Calculated properties

Task: estimate the HSE06 ΔSCF on r2SCAN+rVV10 geometries result for a surface Hf atom (bonded to 6 O and H; 3.8 Å below the adsorbate-free surface's top heavy atom; one of 2 alike) beside intact adsorbed BH3 on amorphous HfO₂ surface at a coverage of 6.7 OH per nm² (at a coverage of 0.84/nm²) (remark: its lab check passed, but had no case like this; one small patch, and a learned potential made the glass; less sure for a transition metal in a compound).
Answer: core-level Hf 4f7/2 binding-energy shift (relative to the substrate's own line) 0.01 eV